crystal; symmetry; functional; remark; ΔHf [eV atom⁻¹]
tetragonal SrCuSeF; P4/nmm; r2SCAN; -; -2.27
Au2SnBi2; P21/m; HSE06; doubtful: it includes the strain energy of another functional's geometry; 0.02
tetragonal lanthanum scandium bismuth phosphide La2Sc2Bi2P; I4/mmm; r2SCAN; -; -1.17
Ta3W2Mo; Cmmm; PBEsol; -; -0.13
tetragonal Ni6SiS2; I4mm; MACE-MPA-0 (machine-learned potential); -; -0.38
orthorhombic scandium aluminum nitride Sc6AlN7; Immm; PBEsol; -; -1.92
tetragonal La2Bi2O4IBr3; I4mm; r2SCAN+D3(BJ); -; -2.35
tetragonal YScGa intermetallic; P4/nmm; r2SCAN+D3(BJ)+SOC; doubtful: it includes the strain energy of another functional's geometry; -0.56
rhombohedral NbCoNi3Ag intermetallic; R3m; PBEsol; -; -0.13
orthorhombic BaPbTiSnO6; Pmmm; SevenNet-l3i5+D3(BJ) (machine-learned potential); -; -2.33
orthorhombic iron cobalt boride FeCo3B4; Cmc21; PBEsol; -; -0.46
orthorhombic lithium silver iodide Li2AgI3; Cmc21; WC; doubtful: it includes the strain energy of another functional's geometry; -1.02